Simulation summary

According to optB86b-vdW on r²SCAN geometries, interstitial vanadium diffusion in hexagonal Ti<sub>2</sub>AlN (P6<sub>3</sub>/mmc, #194) has a magnetic moment of V (at the transition state) of 0 μB.